Computed values

wurtzite GaN, Mn(Ga)–Ca(Ga) center, charge -1, spin 2, about Cs symmetry, nucleus: Ga with 4 N at 1.94 to 1.95 Å, 3.12 Å from the atom with the most spin, mean of 2 alike | PBEsol on HSE06 geometries (remark: the isotropic part lacks core polarization) | isotropic ⁶⁹Ga hyperfine coupling a 12.0 MHz | axial ⁶⁹Ga hyperfine coupling b (A∥ = a + 2b) 0.74 MHz